Compound  Symmetry  Method  Result  measured
Pd$_4$NiCeAs$_3$  #63  DFT-r2SCAN  magnetization M 0.0 Bohr magnetons per atom  -
FeMg$_2$H$_5$  #139  DFT-HSE06  calculated smallest valence-to-conduction band separation at the same k-point 2.30 eV  -
Co$_3$As$_2$O$_8$  #166  r2SCAN+rVV10  formation energy -1.3 eV atom⁻¹  Co3As2O8 (phase not stated): formation enthalpy = -1864.3 kJ/mol (298.15 K)
ReVCl$_6$  #146  r2SCAN+rVV10  max. atomic moment 2.23 μ_B; saturation magnetic polarisation J$_s$ 0.00 T; energy by which FM order is favored over the best competing order -123.4 meV per magnetic atom  -
PbF$_3$  #166  r2SCAN+rVV10  crystallographic density D$_x$ 7.59 g/cm^3; cohesive energy of the solid 3.74 eV atom⁻¹  -
ReFeLaO$_6$  #1  DFT-r2SCAN  max. atomic moment 3.73 μ_B; saturation magnetic polarisation J$_s$ 0.41 T; absolute value of the spin polarization at E$_F$ 100 %; energy by which FM order is favored over the best competing order 120 meV per magnetic atom  -
LiRh6B  R-3  DFT-r2SCAN  calculated electronic band gap 0.0 eV  -
Ti3ZnC  Pm-3m  DFT-r2SCAN  magnetization M 0.0 Bohr magnetons per atom  -
natisite-type VLi$_2$SiO$_5$  -  DFT-PBE  magnetization M 0.0 Bohr magnetons per atom  -
NaBF$_4$  #180  GW (G₀W₀@r2SCAN)  calculated electronic band gap 13.7 eV  -
FeCoNaO$_3$  #9  r2SCAN+U  average volume per atom 13 Å³ per atom  -
HfCu$_2$TeS$_2$  #12  DFT-r2SCAN  average volume per atom 20 Å³ per atom  -
Cr$_2$MnBaO$_8$  #12  DFT-r2SCAN  average volume per atom 15 Å³ per atom  -
CrCdKO$_3$  #156  DFT-HSE06  calculated smallest valence-to-conduction band separation at the same k-point 3.22 eV  -
AgLaOSe  #129  r2SCAN+D4  formation energy -2.2 eV atom⁻¹  -
GaVTi$_4$Te$_2$  #140  DFT-r2SCAN  magnetization M 0.0 Bohr magnetons per atom  -